DFT results

LiScRhSb [F-43m]
functional: BLYP
volume: 17.6 Å³ per atom

Fe2Pd [P-3m1], on the lattice of Fe2Ni
functional: PBEsol+SOC
magnetic moment: 1.88 μB per atom

Zr-Ru-Mn-Al compound ZrRuMnAl [F-43m], +1.6% [001] uniaxial strain
functional: DFT (r2SCAN)
magnetic moment: 0.87 μB per atom

Ni-Ag-Cu-Ir compound NiAg2Cu2Ir2 [P1], Cm-type order, 46% pairs of dissimilar atoms
functional: hybrid DFT (HSE06)
remark: doubtful: the average over energy may be far from the value at the Fermi level itself, and can even change the other way
density of states within about 0.4 eV of the Fermi level: 0.544 states/eV per atom

tin germanide Sn2Ge [Fm-3m]
functional: SevenNet-0 (machine-learned potential)
volume: 28.2 Å³ per atom

Cu3ClI2 [Imm2]
functional: DD-r²SCANH
calculated smallest direct gap: 2.664 eV

plutonium germanide PuGe3 [Pm-3m]
functional: MACE-MPA-0 (machine-learned potential)
remark: not the ground state
shear modulus (Hill average): 39.86 GPa
Young's modulus (Hill average): 103.2 GPa
elastic constant C11: 125.1 GPa
elastic constant C12: 62.52 GPa
elastic constant C44: 46.88 GPa
Poisson's ratio (Hill average): 0.294

AuPb [P21/m]
functional: DFT (PBEsol)
density of states within about 0.2 eV of the Fermi level: 0.410 states/eV per atom
mean Fermi velocity: 9.665 10⁵ m/s

carbon bisulfide [P42/mnm], +1.5% biaxial strain parallel to (001)
functional: HSE06+D3
volume: 31.5 Å³ per atom

Sc2GeTe [I-42d]
functional: PET-OMat-S (machine-learned potential)
bulk modulus: 43 GPa

ordered VRhAs0.75P0.25 [Pm], lattice parameters set to Nb4Rh4As3P values
functional: HISS
density of states within about 0.4 eV of the Fermi level: 0.288 states/eV per atom
spin polarisation near the Fermi level: -21.61 %
largest spin moment on one atom: 2.501 μB

Hf3Ta2WN6 [P3m1]
functional: AM05
density of states within about 0.4 eV of the Fermi level: 0.323 states/eV per atom

InGaSeTe [R3m]
functional: HSE06+D3(BJ)
electron effective mass: 0.11 electron masses

Ru2O2I3Br [C2]
functional: r²SCAN+rVV10
remark: doubtful
density of states within about 0.2 eV of the Fermi level: 0.473 states/eV per atom

stannite Cu2CdSiTe4, (110) in-plane biaxial strain of +2.4%, no out-of-plane cell relaxation
functional: DFT (r2SCAN)
calculated band gap: 0.50 eV

lead cadmium telluride Pb5CdTe6 [P-3m1], at a pressure of 2 GPa
functional: DFT (PBEsol)
calculated smallest direct gap: 0.572 eV